DFT results

| Crystal | Symmetry | Method | Remark | Highest zone-center phonon frequency [cm-1] |
|---|---|---|---|---|
| Ba2Ca3Ge | R-3m | PET-MAD-S 1.6 (machine-learned potential) | without LO-TO splitting | 210 |
| half-Heusler TiIrSb | - | LDA | without LO-TO splitting | 229 |